DFT results

optB86b-vdW predicts that CaLiP (space group #62) has a net magnetic moment of 0.00 μB per atom.

r²SCAN predicts that Ir7Sn (space group Fm-3m) has a net magnetic moment of 0.00 μB per atom.

r²SCAN predicts that W2FeB2 (space group P4/mbm) has a net magnetic moment of 0.00 μB per atom.

r²SCAN gives RbScSnO4 (space group Pm) a net magnetic moment of 0.00 μB per atom.

r2SCAN+U predicts that W₁₆SnBa₇O₄₈ (space group #8) (remark: the magnetic order is undecided) has a net magnetic moment of 0.22 μB per atom.

optB86b-vdW predicts that InI (space group #63) has a net magnetic moment of 0.00 μB per atom.

r²SCAN predicts that Pd₂LaLi₄ (space group #136) has a net magnetic moment of 0.00 μB per atom.

r²SCAN gives YbSr₁₁Ba₂₄O₃₆ (space group #25) (remark: the magnetic order is undecided) a net magnetic moment of 0.00 μB per atom.

r²SCAN gives chalcopyrite BeGeAs₂ a net magnetic moment of 0.00 μB per atom.

r²SCAN predicts that BiPtPd₂ (space group #51) has a net magnetic moment of 0.00 μB per atom.

r²SCAN predicts that Au₄YSi₂ (space group #65) has a net magnetic moment of 0.00 μB per atom.

r²SCAN predicts that NaTl-type LiCd (space group Fd-3m) has a net magnetic moment of 0.00 μB per atom.

r²SCAN gives InAgLi₂ (space group #216) a net magnetic moment of 0.00 μB per atom.

r²SCAN gives Ir₃PrB₂ (space group #191) (remark: 4f moments left out) a net magnetic moment of 0.00 μB per atom.

r²SCAN gives CoSi₂₆C₂₇ (space group #216) a net magnetic moment of 0.02 μB per atom.

r²SCAN gives GaZnGdGe₂ (space group #156) (remark: the magnetic order is undecided) a net magnetic moment of 1.40 μB per atom.

r²SCAN predicts that Ni2Rh (space group Immm) has a net magnetic moment of 0.87 μB per atom.

r²SCAN gives Mg₂La (space group #194) a net magnetic moment of 0.00 μB per atom.

r²SCAN predicts that Sc₂PS (space group #166) has a net magnetic moment of 0.00 μB per atom.

r2SCAN+U predicts that RbLaMnWO6 (space group P21) has a net magnetic moment of 0.00 μB per atom.

r2SCAN+D4 predicts that Bi₃SbTe₆ (space group #160) has a net magnetic moment of 0.00 μB per atom.

r²SCAN predicts that CuBaSF (space group #129) has a net magnetic moment of 0.00 μB per atom.

r2SCANh predicts that In₂GeTe (space group #122) has a net magnetic moment of 0.00 μB per atom.

r²SCAN predicts that In₇Pt₂Sc (space group #139) has a net magnetic moment of 0.00 μB per atom.

r²SCAN gives Ga₃Nd₅ (space group #140) (remark: 4f moments left out; the magnetic order is undecided) a net magnetic moment of 0.15 μB per atom.

r²SCAN gives PrIrAl6 (space group P4/mmm) (remark: 4f moments left out) a net magnetic moment of 0.00 μB per atom.

r²SCAN predicts that Co23Rh24AuAs24 (space group Pm) (remark: the magnetic order is undecided) has a net magnetic moment of 0.25 μB per atom.

r2SCAN+rVV10 gives Sb4S3 (space group R-3m) a net magnetic moment of 0.00 μB per atom.

r²SCAN gives Sc2Mg2Pd (space group I4/mmm) a net magnetic moment of 0.00 μB per atom.

r2SCAN+rVV10 predicts that Sn₂SiS₆ (space group #72) has a net magnetic moment of 0.00 μB per atom.

r²SCAN predicts that Al₇GaY₈O₂₄ (space group #2) has a net magnetic moment of 0.00 μB per atom.

r²SCAN predicts that RhHf₂ (space group #139) has a net magnetic moment of 0.00 μB per atom.